Computed values

Hf2TiCN2 (P-3m1)
functional: PET-OMat-S (machine-learned potential)
volume per atom: 11 A^3/atom

Li6TaNb2O6 (P-31m)
functional: SevenNet-0 (machine-learned potential)
volume per atom: 9 A^3/atom

CuZnH3 (Pm-3m)
functional: PBE
volume per atom: 9 A^3/atom

CaPd₂As₂ (I4/mmm)
functional: r²SCAN
volume per atom: 19 A^3/atom